| Compound | System | Theory | Remark | Result |
|---|---|---|---|---|
| isolated slab with 5 metal-atom layers built from bulk non-polar Pbcn HfO2 in the (011) orientation | hkl relative to a 4.9 Å × 5.7 Å × 5.2 Å cell, unpassivated | r²SCAN+rVV10 | not checked against measurements; it may have no barrier to the lower form; only metastable | cation sublattice layer spacing L1–L2 (L1 at the surface, both faces averaged) 1.753 Å; cation sublattice layer spacing L2–L3 (L1 at the surface, both faces averaged) 1.946 Å |
| slab model of the monoclinic ZrO2 (-111) surface (P21/c, free-standing, 8 cation layers) | H2O uptake: 4 per 44 Å² per face | r²SCAN+rVV10 | not checked against measurements; some molecules are loosely bound and turn easily; sensitive to the arrangement of H | vertical distance from cation layer 1 to cation layer 2, counted from the face where the vacuum level is higher 3.154 Å; vertical distance from cation layer 2 to cation layer 3, counted from the face where the vacuum level is higher 3.163 Å; vertical distance from cation layer 3 to cation layer 4, counted from the face where the vacuum level is higher 3.165 Å; vertical distance from cation layer 4 to cation layer 5, counted from the face where the vacuum level is higher 3.167 Å; vertical distance from cation layer 5 to cation layer 6, counted from the face where the vacuum level is higher 3.167 Å; vertical distance from cation layer 6 to cation layer 7, counted from the face where the vacuum level is higher 3.168 Å |